Task: estimate the MACE-MPA-0 (machine-learned potential) result for the (110) NbW5Mo4 surface (P4/mmm, tetragonal) (film 4.5 angstroms in thickness).
Answer: surface energy per unit area 2.82 J/m2

Task: estimate the r²SCAN result for Ni on the Pt site (Ni_{Pt}) (site 1 of 2) in D0c Pt3Al (1 out of 24).
Answer: lattice parameter a 5.475 angstrom, c lattice constant 7.802 angstrom, mean dopant-site bond length (CN = 12) 2.716 angstrom and volume change per atom -0.930 %

Task: estimate the HSE result for the (100) YRuO3 surface (Pnma, orthorhombic) (film 5.8 angstroms in thickness).
Answer: magnetization M 0.20 μB per atom

Q: What does GGA-PBEsol give for Na2InGaSe4 (I-4, tetragonal)?
A: The calculated lowest direct bandgap is 1.558 eV.

Q: What does SOGGA give for Ba4Mo2SO7 (C2/m, monoclinic) (remark: doubtful: it includes the strain energy of another functional's geometry)?
A: The heat of formation is -2.28 eV/atom.

Task: estimate the HSE result for a neutral N vacancy in Zr4N (Pm-3m) (40-atom cell, N-rich) (remark: doubtful: it includes the strain energy of another functional's geometry).
Answer: defect formation enthalpy ΔHf 4.03 eV

Q: What does r²SCAN give for Mg on the Sc site (Mg_{Sc}) in Sc2MoGa5 (I4mm, tetragonal) (1 out of 8)?
A: The electronic density of states near the Fermi level (within about 0.4 eV) is 0.375 states/eV per atom.

Q: What does SOGGA11 give for NiPtO3 (R-3, rhombohedral) (remark: not the ground state)?
A: The calculated largest gap near EF is 0.441 eV and the calculated occupied-unoccupied gap is 0.441 eV.

Q: What does GGA-PBEsol give for Na6H2ClF3 (Cm)?
A: The bulk modulus K is 32 GPa.

Task: estimate the GGA-PBEsol result for the (001) surface of NiWO4 (P21/c) (7.5 Å film) (remark: doubtful: the cell's symmetry or starting geometry may have kept it from a lower structure).
Answer: surface energy per unit area 1.14 J/m2

Q: What does GGA-PBEsol give for the (110) YbPdBi surface (F-43m, cubic) (film 4.7 angstroms in thickness)?
A: The work function φ is 3.58 eV.

Q: What does GGA-PBEsol give for the (001) BaMgS2 surface (Pmmn, orthorhombic) (film 9.4 angstroms in thickness)?
A: The E_vac − E_VBM is 4.44 eV.